DFT results

Compound & Symmetry & System & Functional & Largest local magnetic moment (spin contribution) [μ_B] \\
\hline
TiMo2ReS8 & P3m1, No. 156 & on the lattice of ZrMo2ReS8 & PBE+D3(BJ) & 0.351 \\